Simulation summary

When minium (Pb3O4) is calculated with a calculation of effective masses (r²SCAN on HSE06's structure, without spin-orbit coupling), the DOS effective mass of electrons m_de is 0.40 m0, the valence-band DOS effective mass is 3.36 m0, the avg. m_h* is 1.80 m0, the minimum energy separation to the next conduction band for states near the CBM is 0.97 eV, the m*_e along the lightest axis is 0.40 m0 and the m*_e along the heaviest axis is 0.44 m0.
We ran r2SCAN on LiMg7B16 [P6/mmm] and found that its volume per atom is 9.5 A^3/atom.